Calculated properties

crystal, symmetry, theory, remark, energy of mixing from Mg2Ge and Zn2Ge in the Fm-3m structure [meV/atom]
ordered Mg₀.₇₅Zn₁.₂₅Ge, No. 215, r2SCAN+D3(BJ)-ATM, doubtful: the cell and its end members may not have kept one structure, -13.00